DFT results

AcOBr [P4/nmm] | r2SCAN | electron density of states mass 0.53 m_e | effective density of conduction states at 300 K 9.6e+18 per cm³ | distance to the next conduction band 0.58 eV | hole mass 1.5 m_e | hole density of states mass 2.9 m_e | effective density of valence states at 300 K 1.2e+20 per cm³
Na3AgNp2Te6 [C2/m] | r2SCAN+rVV10 | electron density of states mass 12 m_e | effective density of conduction states at 300 K 1.1e+21 per cm³ | distance to the next conduction band of its spin 0.01 eV | hole mass 3.8 m_e | hole density of states mass 8.3 m_e | effective density of valence states at 300 K 6e+20 per cm³
SrYAgF6 [P-31c] | r2SCAN | electron density of states mass 0.64 m_e | effective density of conduction states at 300 K 1.3e+19 per cm³ | distance to the next conduction band 0.90 eV | distance to the next valence band 0.00 eV
TlMgTiBr6 [Cc] | r2SCAN+U+rVV10 | electron density of states mass 3.5 m_e | effective density of conduction states at 300 K 1.7e+20 per cm³ | distance to the next conduction band of its spin 0.00 eV | distance to the conduction bottom of the other spin 0.64 eV | hole mass 9.1 m_e | hole density of states mass 5.9 m_e
Li3AgBr4 [Pmn2_1] | r2SCAN+rVV10 | electron density of states mass 0.40 m_e | effective density of conduction states at 300 K 6.4e+18 per cm³ | distance to the next conduction band 1.22 eV | hole mass 3.3 m_e | hole density of states mass 5.0 m_e | effective density of valence states at 300 K 2.8e+20 per cm³
RbNaZnBr4 [P2_1/m] | r2SCAN+rVV10 | electron density of states mass 0.36 m_e | effective density of conduction states at 300 K 5.5e+18 per cm³ | distance to the next conduction band 1.13 eV | hole mass 1.5 m_e | hole density of states mass 3.1 m_e | effective density of valence states at 300 K 1.3e+20 per cm³
C12H20Cl2N2OPt [P-1] | r2SCAN+rVV10 | electron density of states mass 6.6 m_e | effective density of conduction states at 300 K 4.2e+20 per cm³ | distance to the next conduction band 0.03 eV | hole mass 36 m_e | hole density of states mass 16 m_e | effective density of valence states at 300 K 1.6e+21 per cm³
C4H6N6O [Cc] | r2SCAN+rVV10 | electron density of states mass 9.1 m_e | effective density of conduction states at 300 K 6.9e+20 per cm³ | distance to the next conduction band 0.00 eV | hole mass 3.4 m_e | hole density of states mass 6.4 m_e | effective density of valence states at 300 K 4e+20 per cm³
Cr3O4 [I41/amd] | r2SCAN+U | electron density of states mass 1.5 m_e | effective density of conduction states at 300 K 4.7e+19 per cm³ | distance to the next conduction band of its spin 0.35 eV | hole mass 3.0 m_e | hole density of states mass 8.5 m_e | effective density of valence states at 300 K 6.2e+20 per cm³
K4NpO2(SO4)2Cl [P2/c] | r2SCAN | electron density of states mass 17 m_e | effective density of conduction states at 300 K 1.8e+21 per cm³ | distance to the next conduction band of its spin 0.00 eV | distance to the conduction bottom of the other spin 0.22 eV | hole density of states mass 16 m_e | effective density of valence states at 300 K 1.7e+21 per cm³
KMnBi [P4/nmm] | r2SCAN+rVV10 | electron density of states mass 0.16 m_e | effective density of conduction states at 300 K 1.6e+18 per cm³ | distance to the next conduction band of its spin 0.50 eV | hole mass 0.67 m_e | hole density of states mass 3.7 m_e | effective density of valence states at 300 K 1.8e+20 per cm³
C2H14F2Fe2N2O10S2 [P-1] | r2SCAN+U+rVV10 | electron density of states mass 20 m_e | effective density of conduction states at 300 K 2.3e+21 per cm³ | distance to the next conduction band of its spin 0.04 eV | distance to the conduction bottom of the other spin 0.01 eV | hole density of states mass 27 m_e | effective density of valence states at 300 K 3.5e+21 per cm³